First-principles data

When monoclinic Sr₂GeO₂S₂ (#12) is calculated with PBEsol+D3, the bulk modulus is 73 GPa.